{"formula": "PbTaO3", "sg": "Pm-3m", "xc": "optB88-vdW", "electronic density of states near the Fermi level (within about 0.2 eV) [states/eV per atom]": 0.432}
{"formula": "Li2CoMn3O8", "sg": "R-3m", "xc": "r2SCAN", "remark": "doubtful", "electronic density of states near the Fermi level (within about 0.4 eV) [states/eV per atom]": 0.255, "spin polarization P close to the Fermi level [%]": -72.42}
{"formula": "InGaAlP3", "sg": "P3m1", "case": "+1% biaxial strain in the (0001) plane", "xc": "PBEsol", "direction-averaged hole mass m_h (harmonic mean) [m0]": 0.224, "ΔE vs. the undeformed cell [meV per atom]": 2.152, "mean biaxial stress (tension positive) [GPa]": 1.610}
{"formula": "Hf3NbO8", "sg": "P2/m", "xc": "PBE", "atomic volume [Å3/atom]": 13}
{"formula": "CoAuCu", "sg": "P3m1", "case": "at 2.5 GPa", "xc": "rSCAN", "total magnetic moment per atom [μB/atom]": 0.0}
{"formula": "double perovskite Cs2AgInF6", "sg": "Fm-3m", "case": "+3% uniaxial strain along [001], other dimensions held", "xc": "PBE", "electron effective mass [m0]": 0.44}
{"formula": "NbMoAs4", "sg": "Cm", "xc": "RPBE+SOC", "computed energy gap [eV]": 0.0}
{"formula": "Mg2AsI", "sg": "R3m", "xc": "HSE06@PBE", "computed minimum direct energy gap [eV]": 1.518}
{"formula": "VTe2", "case": "sheet, on the lattice of TaTe2", "xc": "PBE", "mean nearest-neighbor separation [Å]": 2.723, "thickness between the outermost atoms [Å]": 3.388, "average distance from the V site to its 6 nearest neighbors [Å]": 2.723}
{"formula": "rock-salt GaP", "sg": "Fm-3m", "experiment": "GaP (sphalerite, F-43m): formation enthalpy = -24.9 kcal/mol (298 K, from cell with black phosphorus, emf)", "xc": "r2SCAN", "formation energy per atom [eV per atom]": 0.0}
{"formula": "TaMoSe4", "sg": "P2/m", "case": "at 1.5 GPa", "xc": "rev-vdW-DF2", "electronic density of states near the Fermi level (within about 0.2 eV) [states/eV per atom]": 0.534}
{"formula": "K3NbO8", "sg": "I-42m", "xc": "revTPSS", "atomic volume [Å3/atom]": 16}